melt-quenched amorphous Al-Sr-Si-Na-O (cation ratio Al:Sr:Si:Na = 57:23:12:8); r²SCAN+rVV10 (remark: a learned potential made the glass); ρ: 3.228 g/cm3; E-modulus: 85.3 GPa; average cation CN: 4.87; mean nearest-neighbour bond distance: 2.092 Å; formation energy: -3.18 eV per atom
melt-quenched amorphous Nb-doped HfO2 (6 cation % Nb); r²SCAN with HSE06's shift (remark: a learned potential made the glass); calculated optical band gap Eg from the Tauc plot: 4.77 eV; refractive index (633 nm): 2.115
melt-quenched amorphous Si-Al-O (cation ratio Si:Al = 63:37); r2SCAN (remark: a learned potential made the glass); formation energy: -2.969 eV per atom
melt-quenched amorphous germanium-tellurium-selenium (15 at.% Ge, 10 at.% Te and 75 at.% Se); r²SCAN+rVV10 (remark: a learned potential made the glass); ρ: 4.399 g/cm3; E-modulus: 13.5 GPa; mean coordination number (MCN): 2.32; mean nearest-neighbour bond distance: 2.411 Å; formation energy: -0.0442 eV per atom
melt-quenched amorphous silicon-selenium (36 at.% Si and 64 at.% Se); r²SCAN with HSE06's shift (remark: a learned potential made the glass; this method failed a lab check: Tauc gap, between like materials); calculated optical band gap Eg from the Tauc plot: 2.70 eV
melt-quenched amorphous Si32.5Sr11.4O15.1N40.9; r2SCAN (remark: a learned potential made the glass); static relative permittivity εr: 9.71
melt-quenched amorphous Al-Sc-Hf-O (cation ratio Al:Sc:Hf = 58:34:8); r²SCAN with HSE06's shift (remark: a learned potential made the glass); calculated optical band gap Eg from the Tauc plot: 5.78 eV; refractive index (633 nm): 1.857
amorphous La60Si33Ti7 oxide; r²SCAN with HSE06's shift (remark: a learned potential made the glass); calculated optical band gap Eg from the Tauc plot: 4.87 eV; refractive index (633 nm): 1.918
amorphous Ge22S78; r²SCAN with HSE06's shift (remark: a learned potential made the glass); refractive index (1550 nm): 2.012
melt-quenched amorphous B/Al-doped SiO2 (15 cation % B and 5 cation % Al); r²SCAN+rVV10 (remark: a learned potential made the glass); ρ: 2.170 g/cm3; E-modulus: 59.8 GPa; average cation CN: 3.85; mean nearest-neighbour bond distance: 1.596 Å; formation energy: -2.92 eV per atom
melt-quenched amorphous Si-B-Mg-O (cation ratio Si:B:Mg = 61:26:13); r²SCAN with HSE06's shift (remark: a learned potential made the glass); calculated optical band gap Eg from the Tauc plot: 7.07 eV; refractive index (633 nm): 1.481
melt-quenched amorphous Ta-Hf-Si-Zr-O (cation ratio Ta:Hf:Si:Zr = 54:31:9:6); r²SCAN+rVV10 (remark: a learned potential made the glass); ρ: 7.633 g/cm3; E-modulus: 96.2 GPa; average cation CN: 5.80; mean nearest-neighbour bond distance: 2.004 Å; formation energy: -3.24 eV per atom